We ran LDA on a 2D form of ReMoS4 (biaxial in-plane strain ε = -0.75%) and found that its N(E) within ~0.2 eV of E_F is 0.471 states/eV per atom, its ΔE vs. the undeformed cell is 0.913 meV atom⁻¹ and its average in-plane stress (tensile positive) is -0.963 N/m.